The reaction O-Ta(NMe2)4* → O-Ta(NMe2)2(NMeCH2)* + HNMe2 (hydrogen transfer between ligands; following O-H* + Ta(NMe2)5 → O-Ta(NMe2)4* + HNMe2; the grafted Ta is bonded to one O of the surface) on α-cristobalite SiO2(101) with a single-silanol surface concentration of 4.9 × 10¹⁴ cm⁻² (cell area 1.63 nm²) was studied in transition-state theory on rev-vdW-DF2//r2SCAN+rVV10 (remark: not checked against measurements; a lower path may exist), where its log_10 of the elementary rate constant k in s⁻¹ for passage over the barrier at T = 100 °C equals -5.8, its log_10 of the elementary rate constant k in s⁻¹ for passage over the barrier at T = 200 °C equals -1.8, its log_10 of the elementary rate constant k in s⁻¹ for passage over the barrier at T = 300 °C equals 0.7 and its log_10 of the elementary rate constant k in s⁻¹ for passage over the barrier at T = 400 °C equals 2.6.